Computed values

[r2SCAN] monoclinic HfO₂, point defect Rhᵢ, μ_tot(q = +1) = 0 μB, μ_tot(q = 0) = 1 μB (remark: one charge is never the lowest (negative U); such energies were too low in their lab check): vertical photoionisation energy for electron release from charge state 0 = 2.56 eV
[HISS] β-Si₃N₄ [P6₃/m], point defect Ge_Si, μ_tot(q = -1) = 1 μB, μ_tot(q = -2) = 0 μB (remark: one charge is never the lowest (negative U); it has rearranged away from the named sites; such values missed their lab check): vertical photoionisation energy for electron release from charge state -2 = 4.08 eV, vertical luminescence energy for valence-band hole capture, initial defect charge -2 = 2.55 eV